Simulation summary

Ru2InGa4Al (Pnnm), temperature: 600, bands: hse06, carriers: holes, doping: 19 | perturbation theory (r2SCAN) | high-frequency dielectric constant used as input to AMSET: 21.2